{"compound": "fluorinated m-HfO2(-111), F areal density 18.3 × 10¹⁴ cm⁻²", "system": "reaction Hf(DME)* + 4 F* → Hf vacancy + HfF4(DME)(g) (DME = 1,2-dimethoxyethane) at a top Hf atom (originally bonded to 6 F; already out on the surface, 6.3 Å from its lattice site), reconstructed surface, 1.31 nm² cell", "method": "rev-vdW-DF2//r2SCAN+rVV10", "remark": "not checked against measurements; includes a rearrangement of the surface; the surface has many rebuilt forms, and lower ones may exist; the surface is metastable, as it has a lower form", "desorption energy of the etch product [eV]": 2.88}